First-principles data

With DFT (PBEsol), we obtain for K2MnHgCl6 (space group P-1, No. 2) (remark: not the ground state; without LO-TO splitting) a highest phonon wavenumber at q = 0 (without LO–TO splitting) of 256 cm⁻¹. With DFT (PBEsol), we obtain for Pd2AuIn2 (space group P4/mbm, No. 127) (remark: without LO-TO splitting) a highest phonon wavenumber at q = 0 (without LO–TO splitting) of 228 cm⁻¹.